Formula & Space group & System & Functional & Remark & Result \\
\hline
Ge-I & - & substitutional Pd, net spin 0 μB at charge 0 and 1 μB at charge -1 & HSE06 & the spin is unsure; the carrier changes its orbital on the way; from an extrapolated curve; such barriers missed their lab check, and real ones can be far lower & classical capture barrier from the configuration-coordinate curves (electron capture at charge 0) 0.26 eV \\
beta-Ga2O3 & C2/m & P on O's site, on the O site with 4 Ga neighbours at a mean 2.01 Å, net spin 0 μB at charge +5 and 1 μB at charge +4 & DD-r2SCAN & it has rearranged away from the named sites; the same atoms are lower as another defect; one charge is never the lowest (negative U); an unsure charge correction; such values missed their lab check & relaxation energy (charge +5, from the geometry of charge +4) 2.45 eV; Huang Rhys factor (charge +5, from the geometry of charge +4) 39; effective phonon energy (charge +5, along the +5/+4 configuration coordinate) 61 meV; effective phonon energy (charge +4, along the +5/+4 configuration coordinate) 37 meV \\
gas-phase ligand exchange between PtH(CH3)(CO)2 and AlH3 to form PtH2(CO)2 and AlH2(CH3) & - & - & PBE0-D3(BJ) on a saddle from the learned potential OrbMol-v2 & not checked against measurements; DFT didn't confirm this saddle & transition-state electronic energy relative to the separated reactants (singlet path) -59.3 kJ/mol \\
wurtzite AlN & - & C-for-N substitution complexed with a B-for-Al substitution, charge +2, spin 1/2, about Cs symmetry, nucleus: B with 2 N at 1.50 to 1.51 Å and 1 C at 1.54 Å, part of the defect, 1.54 Å from the atom with the most spin & HSE06 & - & quadrupole coupling eQVzz/h of ¹¹B 4.47 MHz; field-gradient asymmetry η 0.16; net spin on the atom (in its Voronoi cell) -0.004 electrons; net s spin on the atom (in its PAW sphere) -0.005 electrons; net p spin on the atom (in its PAW sphere) -0.011 electrons \\
gas-phase ligand exchange between Hf(CH3O)4 and GeH4 to form HfH(CH3O)3 and GeH3OCH3 & - & - & collision-limit rate theory on PBE0-D3(BJ)//ωB97X-D3(BJ) & not checked against measurements; no saddle was found, and the real rate may be far lower & log10 of an upper bound on the rate constant in cm³ molecule⁻¹ s⁻¹ (100 °C, high-pressure limit) -27.5; log10 of an upper bound on the rate constant in cm³ molecule⁻¹ s⁻¹ (200 °C, high-pressure limit) -23.2; log10 of an upper bound on the rate constant in cm³ molecule⁻¹ s⁻¹ (300 °C, high-pressure limit) -20.3; log10 of an upper bound on the rate constant in cm³ molecule⁻¹ s⁻¹ (400 °C, high-pressure limit) -18.3 \\
anatase-type TiO2 with Ti-site co-doping by 2 In and 1 W per 16 formula units & - & lowest arrangement found, stress-free, space group C2, the ideal anatase cell's axes a ≤ b, single domain at 0 K and fixed strain & r2SCAN+rVV10 with PBEsol's Born charges and ε∞ & this method missed its lab check; seems to include a switch that may be irreversible; the cell is polar, so this may be a frozen ferroelectric's response & permittivity between fields of ±1 MV/cm (along b) 78.3; polarization induced by 1 MV/cm (along b, in the stiffer sense) 4.39 μC/cm²; energy density stored at 1 MV/cm (along b, in the stiffer sense) 2.15 J/cm³; polarization induced by 1 MV/cm (along b, in the softer sense) 9.30 μC/cm²; energy density stored at 1 MV/cm (along b, in the softer sense) 2.38 J/cm³ \\
glassy GeSe2 & - & reaction Se-Se + HBr → Se-Br + H-Se of one molecule with one Se-Se bond, at one 2.41 Å bond picked for a low transition state, with the attacked Se bonded to 1 Ge and 1 Se, and the leaving Se to 1 Ge and 1 Se at an angle of 86° to the bond & rev-vdW-DF2 on r2SCAN+rVV10 geometries & the same calculation in r2SCAN+rVV10 missed its lab check on reaction energies; a learned potential made the glass & reaction energy (from the free gas and the empty glass, negative if favourable) 0.48 eV \\
diffusion of the interstitial N along the (112)[1-10] symmetric tilt grain boundary in C11b WSi2 & - & - & PBEsol & not checked against measurements & segregation energy from the same defect in bulk WSi2 (negative if bound) -1.32 eV \\
transition state for conversion of BF(CH3)2 and HF into BF2CH3 and CH4 by homogeneous vapor-phase protonolysis & - & singlet path & ωB97X-D3(BJ) & - & H-C distance (forming bond) 1.40 Å; H-C Mayer bond order (forming bond) 0.37 \\
ZrF4 in the amorphous phase & - & reaction Zr* + 4 F* + 3 C2H6(g) → Zr vacancy + ZrF(C2H5)3(g) + 3 HF(g) at a top Zr atom (originally bonded to 6 F), 1.39 nm² cell & HSE06-D3(BJ)//r2SCAN+rVV10 & r2SCAN+rVV10 missed its lab check on which materials etch; one site of one small amorphous model & overall reaction energy per atom removed 10.01 eV \\
Ru & P63/mmc & Cu-S pair (Cu on Ru's site and S on Ru's site), 96-site supercell & r2SCAN & - & Cu-S distance (in the most stable configuration found) 2.99 Å \\
ZnInGaO4 & R3m & Sr-for-Ga substitution, ordered model, charge -1, no free-carrier scattering, 1e20 defects/cm³ & PBEsol (partly with r2SCAN force constants) + T-matrix and Boltzmann transport & the same calculation in r2SCAN missed its lab check on dopants that give free carriers; the defect's scattering is probably a little low; the real, disordered material conducts heat much less well & lattice thermal conductivity at 300 K (perpendicular to c) 19.2 W/(m K); lattice thermal conductivity at 300 K (along c) 13.7 W/(m K) \\